Computed values

Compound	System	Theory	Remark	Result
the reaction MoCp(CO)2(NO)* → MoCp(CO)2* + NO* on Mo(110) precovered with 1.7 (Cp) per nm²	1.75 nm² cell	rev-vdW-DF2	this method missed its lab check on clean surfaces' barriers; the barrier may be too high, as the path starts above the reactants' lowest state	transition-state energy relative to the gas-phase reactant -5.63 eV
CH3CH2OH(ads) → CH3CH2O(ads) + H(ads) on Rh(111) at a Cl precoverage of 6.0 nm⁻²	supercell area of 1.01 nm²	RPBE//rev-vdW-DF2	any barrier to entering the layer is left out	transition-state energy relative to the gas-phase reactant 1.20 eV
reaction Ir(EtCp)(cod)* → Ir(cod)* + (EtCp)* on Ir(111)	cod: 1,5-cyclooctadiene	RPBE//rev-vdW-DF2	the saddle is mainly another motion than the bond's breaking	transition-state energy relative to the gas-phase reactant 1.62 eV
surface reaction SiH3CH2CHCH2* → SiH2CH2CHCH2* + H* on the Si-terminated IrSi(011) surface (axes b < a < c)	-	rev-vdW-DF2	this method missed its lab check; it probably has a faster way to split	transition-state energy relative to the gas-phase reactant -0.96 eV
O2(ads) → 2 O(ads) on Cp-covered Ru(0001) (1.9 Cp nm⁻²)	supercell area of 1.59 nm²	optB88-vdW//rev-vdW-DF2	the same calculation in rev-vdW-DF2 missed its lab check on clean surfaces' barriers; any barrier to entering the layer is left out; the saddle is mainly another motion than the bond's breaking	transition-state energy relative to the gas-phase reactant -2.27 eV
reaction Ni(CO)4* → Ni(CO)3* + CO* on Al/Ni-terminated NiAl(110) precovered with 4.3 C2H5 per nm²	supercell area of 0.94 nm²	RPBE//rev-vdW-DF2	the layer rearranges into a higher form than its reference, and a lower one may exist	transition-state energy relative to the gas-phase reactant 2.99 eV
SiCl4* → SiCl3* + Cl* on Si-terminated TiSi(210) (b < c < a)	-	RPBE//rev-vdW-DF2	-	transition-state energy relative to the gas-phase reactant 0.74 eV
SiH2I2(ads) → SiH2I(ads) + I(ads) on CoSi(100) with mixed Co/Si termination	-	RPBE//rev-vdW-DF2	it probably has a faster way to split	transition-state energy relative to the gas-phase reactant -1.10 eV
cyclo[CH(SiI3)CHCHCHCH](ads) → C5H5(ads) + SiI3(ads) over Si-terminated CoSi2 (111)	-	RPBE//rev-vdW-DF2	-	transition-state energy relative to the gas-phase reactant 1.63 eV
the reaction SiCl3CH3* → SiCl2CH3* + Cl* on Si-terminated C49-TiSi2(021) (axes a < c < b)	-	RPBE//rev-vdW-DF2	-	transition-state energy relative to the gas-phase reactant 1.46 eV
AlH(CH3)2(ads) → Al(CH3)2(ads) + H(ads) on IrAl(110) with mixed Al/Ir termination	-	r²SCAN+rVV10//rev-vdW-DF2	the same calculation in rev-vdW-DF2 missed its lab check; it probably has a faster way to split	transition-state energy relative to the gas-phase reactant -2.89 eV
O transfer to the surface (MoO2Cl2* → MoOCl2* + O*) on the Si-terminated (112) slab of tetragonal MoSi2 with a preadsorbed Cl layer of 8.1 atoms nm⁻²	supercell area of 1.24 nm²	optB88-vdW//rev-vdW-DF2	the same calculation in rev-vdW-DF2 missed its lab check on clean surfaces' barriers; the layer has a lower arrangement that the search missed; the surface itself rearranges; the layer rearranges into a higher form than its reference, and a lower one may exist; may include a further rebuilding of the surface	transition-state energy relative to the gas-phase reactant -0.74 eV; transition-state energy relative to that on the clean surface, both referenced to the gas phase 1.81 eV